At the SevenNet-l3i5 (machine-learned potential) level, the scandium silver arsenide ScAg₅As (P4/mmm) (+1% (001) biaxial strain) shows a strain energy per atom of 0.764 meV per atom and an average in-plane normal stress (+ tensile, − compressive) of 0.605 GPa.

At the PET-OMat-S+D3(BJ) (machine-learned potential) level, Lu2In2SeS5 (Cm) shows a shear modulus (VRH average) of 19.57 GPa, an isotropic Young's modulus in the Voigt–Reuss–Hill (VRH) scheme of 50.35 GPa and a ν_VRH of 0.286.

According to DFT-PBEsol, the magnesium titanium selenide Mg₆TiSe₈ (Fm3̄m) has an E_f of -1.20 eV per atom.

At the DFT-r2SCAN level, Sc4SbTe4 (C2/m) (-2% uniaxial strain along [001]) shows a V/N of 27.7 Å3/atom.

According to DFT-PBEsol, Rh3Co13 (Cmm2) (+2% biaxial strain in the (010) plane) (remark: doubtful) has a strain energy per atom of 12.25 meV per atom.

At the DFT-HSE06 level, the hafnium platinum nickel germanide Hf₂PtNiGe₂ (R3m) (fixed Ti₂PtNiGe₂ cell) shows an average electron effective mass of 0.95 m₀.

At the PET-OMat-S (machine-learned potential) level, KNa₂Au₃AsP (Cm) (ordered R3m structure) shows a V/N of 24.5 Å3/atom.

At the evGW@r2SCAN level, lithium barium orthosilicate (Li₂BaSiO₄) (I4̄2m) shows a theoretical VBM–CBM gap of 7.83 eV.

According to HSE06+BSE, the cadmium hafnium fluoride CdHfF₆ (R3̄) has an electron–hole binding energy of the lowest direct excitonic state of 2.341 eV, a lowest optically allowed excitonic transition energy of 6.803 eV and a 589 nm refractive index with excitonic contributions included of 1.509.

At the DFT-r2SCAN level, the scandium indium aluminum arsenide Sc₂In₂Al₃As₇ (Cm) shows an electronic density of states near the Fermi level (within about 0.4 eV) of 0.285 states/eV per atom.

According to MACE-MPA-0 (machine-learned potential), the Cs-In-Tl-Bi compound CsInTlBi (R3m) has a lowest zone-center optical phonon frequency (negative if imaginary) of 37.46 1/cm.

At the r2SCAN+rVV10 level, the scandium yttrium gallium nitride Sc₃Y₂Ga₂N₇ (R3m) (biaxially strained by +2.4% in the (0001) plane, cell otherwise fixed) shows a theoretical VBM–CBM gap of 0.83 eV.

At the DFT-PBEsol level, the Ir-In compound Ir₇In (Fm3̄m) (remark: doubtful) shows an electronic density of states near the Fermi level (within about 0.2 eV) of 0.757 states/eV per atom.

At the DFT-HSE06 level, Al2Ga2PAs3 (F-43m) shows a theoretical VBM–CBM gap of 2.00 eV.

At the MS-B86bl level, A7 phosphorus (R3̄m) (biaxially strained by -3% in the (0001) plane, cell otherwise fixed) shows a R(589 nm) of 61.39 %, a n(589 nm) of 5.097, an absorption index k at 589 nm of 3.954, a n(193 nm) of 1.424 and an absorption index k at 193 nm of 3.386. When unstrained P (yellow, I-43m) is measured, the refractive index is 2.1168.

According to DFT-HSE06, the zinc indium tin arsenide ZnIn₂SnAs₄ (I4̄2m) has a V/N of 26.8 Å3/atom.

At the DFT-r2SCAN level, Sn₈Ge₇Si (P3m1) (+1.5% (112̄0) biaxial strain) shows a unit cell dimension a of 4.352 angstrom, a lattice constant c of 28.92 angstrom, a density of 5.268 g/cm3, a mean distance to the closest neighbouring atom of 2.621 angstrom, a smallest first-neighbour distance of silicon of 2.625 angstrom and a longest Si–neighbour distance in the first coordination sphere of 2.656 angstrom.

At the TM level, Sc₄P₃S (Cmmm) shows an electronic density of states near the Fermi level (within about 0.2 eV) of 0.216 states/eV per atom.

According to MS0, C₅H₁₂N₂S (P2₁/c) (external pressure of 0.5 GPa) (remark: doubtful) has an average electron effective mass of 3.48 m₀.

According to DFT-PBEsol, Ga₃PBiSb (P3m1) has an E_f of -0.07 eV per atom.

According to DFT-PBEsol, the Sr-Ag-Sn compound SrAg₄Sn (F4̄3m) has a B_0 of 77 GPa.

At the r2SCAN+rVV10 level, the iron cobalt fluoride FeCoF₆ (R3̄) shows a V/N of 11.8 Å3/atom.

According to r2SCAN+rVV10, Pb₂SnSiP₄ (I4̄) has a V/N of 24.4 Å3/atom.

According to G0W0+BSE, tetragonal bismuth oxybromide (P4/nmm) (-3% (001) biaxial strain) has a median optical transition energy of 5.802 eV.

At the DFT-HSE06 level, the lutetium iron silicide LuFeSi (P4/nmm) shows a V/N of 16.6 Å3/atom.

At the r2SCAN+SOC level, Ga₃AlPAs₃ (Pmm2) shows a V/N of 22.1 Å3/atom.

At the rSCAN level, the Pd-Ni compound PdNi₂ (P3̄m1) (biaxially strained by +1.5% in the (0001) plane, cell otherwise fixed) (remark: doubtful: the run may have ended in a false, metastable or unconverged electronic or spin state) shows an electronic density of states near the Fermi level (within about 0.2 eV) of 1.032 states/eV per atom, a mean Fermi speed of 3.040 10⁵ m/s and a largest single-site spin moment (m_max) of 0.001 μB.

According to DFT-HSE06, the silver aluminum selenide AgAl₂Se₄ (P4̄2m) has an elastic modulus C33 of 48.29 GPa, an elastic modulus C44 of 15.38 GPa, a ν_VRH of 0.341, a polycrystalline longitudinal sound velocity of 3.459 km/s, an aggregate shear-wave velocity V_S of 1.698 km/s and a θ_D from elastic constants of 192.7 K.

At the PET-OMat-S (machine-learned potential) level, CaZn7O12 (Im-3) (remark: without LO-TO splitting) shows a highest-frequency Γ mode without LO–TO splitting of 543 1/cm.

According to DFT-HSE06, the silver bromide AgBr₃ (R3̄m) has a theoretical VBM–CBM gap of 1.25 eV.

At the PBEsol+U level, the lutetium chromium aluminum oxide LuCr₂AlO₆ (R3) shows a largest single-site spin moment (m_max) of 2.907 μB.

According to DFT-PBEsol, the V-Fe-Co-Ga compound VFeCoGa (F4̄3m) ([001] axis strained uniaxially by -0.8%) has a total magnetic moment per atom of 0.24 μB/atom.